compound & symmetry & system & method & remark & result \\
\hline
HfBe2 & P6/mmm & - & HSE06 & not checked against measurements; the lattice has imaginary phonons at 295 K in one or more functionals & ballistic conductance per unit area across the (0001) plane 0.892 ×10¹⁵ S/m²; ballistic conductance per unit area across the (10-10) plane 0.743 ×10¹⁵ S/m²; ballistic conductance per unit area across the (11-20) plane 0.758 ×10¹⁵ S/m²; ballistic conductance per unit area across the (10-11) plane 0.874 ×10¹⁵ S/m²; average Sharvin conductance per unit area over all plane orientations 0.825 ×10¹⁵ S/m² \\
LaAg3Al2 & P6/mmm & r2SCAN structure & r2SCAN + SOC & - & ballistic conductance per unit area across the (0001) plane 0.542 ×10¹⁵ S/m²; ballistic conductance per unit area across the (10-10) plane 0.446 ×10¹⁵ S/m²; ballistic conductance per unit area across the (11-20) plane 0.457 ×10¹⁵ S/m²; ballistic conductance per unit area across the (10-11) plane 0.557 ×10¹⁵ S/m² \\
L12 NbIr3 & - & structure optimized with r2SCAN & LAK & - & ballistic conductance per unit area across the (001) plane 0.573 ×10¹⁵ S/m²; ballistic conductance per unit area across the (110) plane 0.541 ×10¹⁵ S/m²; ballistic conductance per unit area across the (111) plane 0.554 ×10¹⁵ S/m² \\
LiRhAl2 & Fm-3m, no. 225 & - & RPBE & not checked against measurements & ballistic conductance per unit area across the (001) plane 0.882 ×10¹⁵ S/m²; ballistic conductance per unit area across the (110) plane 0.863 ×10¹⁵ S/m²; ballistic conductance per unit area across the (111) plane 0.877 ×10¹⁵ S/m²; average Sharvin conductance per unit area over all plane orientations 0.875 ×10¹⁵ S/m² \\
SrAuCd & Pnma, no. 62 & DFT-r2SCAN optimised structure, b0 < a0 < c0 & HSE06 & - & ballistic conductance per unit area across the (111) plane 0.445 ×10¹⁵ S/m² \\
CaGa & Cmcm, no. 63 & r²SCAN meta-GGA geometry, axes labelled b, c, a from longest to shortest & r2SCAN + SOC & the lattice has imaginary phonons at 295 K in one or more functionals & ballistic conductance per unit area across the (001) plane 0.286 ×10¹⁵ S/m²; ballistic conductance per unit area across the (100) plane 0.610 ×10¹⁵ S/m²; ballistic conductance per unit area across the (010) plane 0.198 ×10¹⁵ S/m²; ballistic conductance per unit area across the (110) plane 0.586 ×10¹⁵ S/m²; ballistic conductance per unit area across the (101) plane 0.486 ×10¹⁵ S/m²; ballistic conductance per unit area across the (011) plane 0.296 ×10¹⁵ S/m² \\
TaSn2 & Fddd, no. 70 & r²SCAN geometry, a < b < c setting & r2SCAN & - & ballistic conductance per unit area across the (111) plane 0.415 ×10¹⁵ S/m² \\
CaRhIn & Pnma, no. 62 & DFT-r2SCAN optimised structure, b0 < a0 < c0 & HSE06 & - & ballistic conductance per unit area across the (001) plane 0.475 ×10¹⁵ S/m²; ballistic conductance per unit area across the (100) plane 0.462 ×10¹⁵ S/m²; ballistic conductance per unit area across the (010) plane 0.525 ×10¹⁵ S/m²; ballistic conductance per unit area across the (110) plane 0.549 ×10¹⁵ S/m²; ballistic conductance per unit area across the (101) plane 0.456 ×10¹⁵ S/m²; ballistic conductance per unit area across the (011) plane 0.536 ×10¹⁵ S/m² \\
La4C2Cl5 & Immm, no. 71 & r²SCAN geometry, a < b < c setting & LAK & without dispersion, so weakly bound layers or chains may lie too far apart & ballistic conductance per unit area across the (001) plane 0.0101 ×10¹⁵ S/m²; ballistic conductance per unit area across the (100) plane 0.215 ×10¹⁵ S/m²; ballistic conductance per unit area across the (010) plane 0.0615 ×10¹⁵ S/m²; ballistic conductance per unit area across the (110) plane 0.193 ×10¹⁵ S/m²; ballistic conductance per unit area across the (101) plane 0.210 ×10¹⁵ S/m²; ballistic conductance per unit area across the (011) plane 0.0561 ×10¹⁵ S/m² \\
CaPtGa & Pnma, no. 62 & DFT-r2SCAN optimised structure, b0 < a0 < c0 & r2SCAN + SOC & - & ballistic conductance per unit area across the (111) plane 0.482 ×10¹⁵ S/m² \\
6H-CaAlSi & P63/mmc & r2SCAN structure & HSE06 & - & ballistic conductance per unit area across the (0001) plane 0.168 ×10¹⁵ S/m²; ballistic conductance per unit area across the (10-10) plane 0.372 ×10¹⁵ S/m²; ballistic conductance per unit area across the (11-20) plane 0.370 ×10¹⁵ S/m²; ballistic conductance per unit area across the (10-11) plane 0.370 ×10¹⁵ S/m² \\
Sc2Ni2Sn & P4/mbm, no. 127 & structure optimized with r2SCAN & PBEsol & - & ballistic conductance per unit area across the (001) plane 0.752 ×10¹⁵ S/m²; ballistic conductance per unit area across the (100) plane 0.453 ×10¹⁵ S/m²; ballistic conductance per unit area across the (110) plane 0.441 ×10¹⁵ S/m²; ballistic conductance per unit area across the (101) plane 0.752 ×10¹⁵ S/m²; ballistic conductance per unit area across the (111) plane 0.736 ×10¹⁵ S/m² \\
Mg & Im-3m & - & TASK & not checked against measurements; the lattice has imaginary phonons at 295 K in one or more functionals & ballistic conductance per unit area across the (001) plane 0.635 ×10¹⁵ S/m²; ballistic conductance per unit area across the (110) plane 0.663 ×10¹⁵ S/m²; ballistic conductance per unit area across the (111) plane 0.672 ×10¹⁵ S/m²; average Sharvin conductance per unit area over all plane orientations 0.664 ×10¹⁵ S/m² \\
La7Ni3 & P6_3mc, no. 186 & structure optimized with r2SCAN & LAK & - & ballistic conductance per unit area across the (0001) plane 0.273 ×10¹⁵ S/m²; ballistic conductance per unit area across the (10-10) plane 0.210 ×10¹⁵ S/m²; ballistic conductance per unit area across the (11-20) plane 0.211 ×10¹⁵ S/m²; ballistic conductance per unit area across the (10-11) plane 0.253 ×10¹⁵ S/m² \\
CaPd5 & P6/mmm & - & RPBE & not checked against measurements & ballistic conductance per unit area across the (0001) plane 0.865 ×10¹⁵ S/m²; ballistic conductance per unit area across the (10-10) plane 0.593 ×10¹⁵ S/m²; ballistic conductance per unit area across the (11-20) plane 0.608 ×10¹⁵ S/m²; ballistic conductance per unit area across the (10-11) plane 0.834 ×10¹⁵ S/m²; average Sharvin conductance per unit area over all plane orientations 0.753 ×10¹⁵ S/m² \\
RhPb & P6/mmm & r2SCAN structure & PBEsol & - & ballistic conductance per unit area across the (0001) plane 0.845 ×10¹⁵ S/m²; ballistic conductance per unit area across the (10-10) plane 0.243 ×10¹⁵ S/m²; ballistic conductance per unit area across the (11-20) plane 0.248 ×10¹⁵ S/m²; ballistic conductance per unit area across the (10-11) plane 0.643 ×10¹⁵ S/m² \\